Task: estimate the r²SCAN result for the (001) surface of Mg2 Si2 Zn1 [P2/c] (slab thickness = 10.0 Å).
Answer: density of states within about 0.2 eV of the Fermi level 0.068 states/eV per atom

Q: What does r²SCAN give for Va_Si (q = 0) in ordered SrNiSi₀.₅Ge₀.₅ [Pmm2] (24-atom cell, chemical potentials of the pure elements) (remark: doubtful: it includes the strain energy of another functional's geometry)?
A: The formation energy is 2.1 eV.